Calculated properties

PBEsol+D3 predicts that boron monoselenide (R-3m, No. 166) (pressurized to 3 GPa) has a harmonic mean of the directional hole effective masses of 0.469 m_0.
r²SCAN+D3(BJ)-ATM gives C$_{16}$H$_{11}$ClO (P1, No. 1) ((001) in-plane biaxial strain of -0.5%) a harmonic mean of the directional hole effective masses of 2.645 m_0.
DFT-r2SCAN predicts that SrW$_2$Se$_6$ (strontium tungsten selenide) (C2/m, No. 12) (remark: doubtful) has a harmonic mean of the directional hole effective masses of 0.630 m_0.
DFT-HSE06 predicts that ZnMn2TiO6 (R3) (+1.5% biaxial strain in the (0001) plane, other dimensions held) has a harmonic mean of the directional hole effective masses of 2.786 m_0, a largest atomic spin magnetic moment of 4.357 Bohr magnetons, a strain energy of 6.680 meV/atom and a mean in-plane stress σ$_∥$ (positive = tensile) of 6.780 GPa.